First-principles data

Formula, Symmetry, Case, Theory, "Refractive index at 1550 nm, if that lies below the direct gap", "Birefringence at 1550 nm, if that lies below the direct gap"
Li3AuS2, P4_2/mcm, "gap: HSE06, wavelength: 1550, thickness: 500", "r²SCAN with independent particles and HSE06's gap, at 1550 nm", 2.26, 0.002